DFT results

compound, case, theory, smallest Ge-O interatomic distance to the leaving ligand in the reactant [Å], "r_max(Ge–O), leaving ligand, reactant [Å]", Σ(Wiberg-Mayer bond orders) to the leaving ligand, atoms-in-molecules (AIM) charge on the leaving ligand in the reactant [e], non-ZPE-corrected dissociation energy to fragments in their unrelaxed geometries [kJ/mol]
gas-phase reaction Ge(hfac)2 → Ge(hfac) + hfac, hfac: hexafluoroacetylacetonato, PBE0-D3(BJ), 1.962, 2.203, 0.88, -0.72, 421